First-principles data

DFT (r2SCAN) gives SrNi3As2 in C2/m a ρλ along the worst axis of 27.7 ×10⁻¹⁶ Ω m².
r²SCAN+rVV10 predicts that Cs4AuI2Cl in P2/m has a heat of formation of -1.50 eV atom⁻¹.
DFT (r2SCAN) gives Ti5WFe4 in P4/mmm a net magnetic moment μ of 0.00 μB/atom.
r²SCAN+rVV10 gives RbZnSb in P-6m2 a hole effective mass in the ab plane of 0.25 mₑ and a c-axis hole mass mh,c of 6.8 mₑ.
DFT (r2SCAN) predicts that Ca3Pt2Zn2As4 in P-3m1 has a C_abs/V of a small sphere in water (400–700 nm) of 13 μm²/μm³ and a C_abs/V of a small sphere in water (700–1350 nm) of 7.2 μm²/μm³.
DFT (r2SCAN) gives Hf4SnC2P in P-6m2 a modulus of elasticity in shear of 116 GPa, a Young's modulus E of 282 GPa, a Poisson's coefficient ν of 0.22, a mass density of 11.3 g/cm³, a bulk modulus −V(∂P/∂V) of 165 GPa and a universal elastic anisotropy index of 0.01.
DFT (r2SCAN) predicts that Nb2Ge in Pnma has an avg. Bader vol. (Nb) of 16.2 Å^3 and an avg. Bader vol. (Ge) of 19.0 Å^3.
DFT (r2SCAN) gives YCuZn4 in Pmma an electric field gradient Vzz at Y of 3.70 ×10²¹ V/m², a quadrupole asymmetry parameter for yttrium of 0.24, an electric field gradient Vzz at Cu of 1.70 ×10²¹ V/m², a quadrupole asymmetry parameter for copper of 0.08, an abs(CQ) for Cu of 9.02 MHz and a highest Cu NQR frequency of 4.52 MHz.
DFT (r2SCAN) predicts that CsYW2O8 in P-3m1 has a W–O nearest-neighbor distance of 1.74 Å, an Y–O nearest-neighbor distance of 2.24 Å and a Cs–O nearest-neighbor distance of 3.26 Å.
DFT (r2SCAN) predicts that ScHf2Ti3 in P-62m has a net magnetic moment μ of 0.00 μB/atom.
DFT (r2SCAN) gives Na3CaMg3AlF14 in R-3m an electric field gradient Vzz at Al of 0.069 ×10²¹ V/m², a quadrupole asymmetry parameter for aluminum of 0.00, an abs(CQ) for Al of 0.246 MHz and a highest Al NQR frequency of 0.074 MHz.
r²SCAN+rVV10 predicts that NaCdPSe4 in I-4 has an electric field gradient Vzz at Na of 0.67 ×10²¹ V/m², a quadrupole asymmetry parameter for sodium of 0.00, an abs(CQ) for Na of 1.70 MHz, a highest Na NQR frequency of 0.848 MHz, an electric field gradient Vzz at Cd of 3.99 ×10²¹ V/m² and a quadrupole asymmetry parameter for cadmium of 0.00.